1. rhombohedral Tl3AsS3 [R3m]: DFT-HSE06 theoretical direct band gap 1.50 eV
2. orthorhombic Na2CoO3 [Fddd]: DFT-r2SCAN theoretical direct band gap 0.57 eV
3. α-MgSO4: DFT-HSE06 theoretical direct band gap 7.67 eV, theoretical density 2.74 g/cm^3 [expt.: density = 2.96 g/cm³ (orthorhombic)]
4. cubic PI3 [P213]: HSE06+D3 theoretical direct band gap 2.87 eV, theoretical density 4.38 g/cm^3, energy above the lowest-energy combination of other phases 24 meV atom⁻¹ [expt.: PI3 (hexagonal, P63): density = 4.18 g/cm³ (X-ray density)]
5. monoclinic BaRu2O5F2 [C2]: DFT-HSE06 theoretical direct band gap 2.35 eV, theoretical density 5.48 g/cm^3
6. LaBiO2Te [Cmcm]: DFT-HSE06 theoretical direct band gap 1.96 eV
7. rock-salt AgBr: DFT-HSE06 theoretical direct band gap 3.70 eV, theoretical density 6.29 g/cm^3, energy above the lowest-energy combination of other phases 35 meV atom⁻¹ [expt.: density = 6.47 g/cm³ (face centered cubic); AgBr (phase not stated): smallest direct gap = 4.44 eV (4.2 K, exciton peak plus binding energy, optical absorption)]
8. orthorhombic BaFe2S3 [Amm2]: DFT-r2SCAN theoretical direct band gap 1.14 eV